DFT results

| Formula | System | Functional | Remark | Result |
|---|---|---|---|---|
| the Si adatom on Ni/Si-terminated fluorite NiSi2(331) | ideal cut, lowest-energy termination | PBEsol + transition-state theory with r²SCAN vibrations | the same calculation in r2SCAN missed its lab check on pure metals' adatoms; which defect holds an off-stoichiometry is unsure; this ideal face wouldn't be stable in equilibrium | log10 surface mass diffusivity δD [cm³/s], stoichiometric crystal, across [-110], 100 °C -22.1; log10 surface mass diffusivity δD [cm³/s], stoichiometric crystal, across [-110], 300 °C -17.7; log10 surface mass diffusivity δD [cm³/s], stoichiometric crystal, across [-110], 400 °C -16.5 |
| Si vacancy on the Si-terminated (011) surface of MnP-type IrSi | unreconstructed surface, lowest-energy termination | RPBE + transition-state theory with r²SCAN vibrations | the same calculation in r2SCAN missed its lab check on pure metals' adatoms; the perfect crystal would probably distort at 0 K; the crystal distorts easily, so it may depend on the cell; may not be converged with the cell's size | log10 surface mass diffusivity δD [cm³/s], stoichiometric crystal, across [100], 100 °C -41.7; log10 surface mass diffusivity δD [cm³/s], stoichiometric crystal, across [100], 300 °C -30.5; log10 surface mass diffusivity δD [cm³/s], stoichiometric crystal, across [100], 400 °C -27.4 |